Computed values

MgTa₂N₄ [Cmcm]; r2SCAN+rVV10; net magnetization: 0.0 μ_B/atom
Hf2C [R-3m]; r²SCAN; net magnetization: 0.0 μ_B/atom
In₅P₃Te₃ [Pmm2]; r2SCAN+rVV10; net magnetization: 0.0 μ_B/atom
TlGaTe2 [I4/mcm]; r²SCAN; net magnetization: 0.0 μ_B/atom
Nb₄Pt [C2/m]; r²SCAN; net magnetization: 0.0 μ_B/atom
copper(I) tetracyanoborate [P4̄3m]; r²SCAN; net magnetization: 0.0 μ_B/atom
chalcopyrite copper indium selenide; HSEsol; net magnetization: 0.0 μ_B/atom
dirubidium pentafluoroaluminate [Pnma]; r²SCAN; net magnetization: 0.0 μ_B/atom
BaMn₃O₆ [C2/m]; r2SCAN+U (remark: the magnetic order is undecided); net magnetization: 1.1 μ_B/atom
Ti₂VO₅ [C2/c]; HSE; net magnetization: 0.0 μ_B/atom
K₂Ca₂Si₂O₇ [C2/m]; r2SCAN+rVV10; net magnetization: 0.0 μ_B/atom
Nd₂Ni₁₂P₇ [P6̄]; GGA-PBEsol (remark: 4f moments left out); net magnetization: 0.0 μ_B/atom